First-principles data

Compound	Space group	Method	Formation enthalpy [eV per atom]
LiCu₂P	P3̄m1, No. 164	LDA	-0.3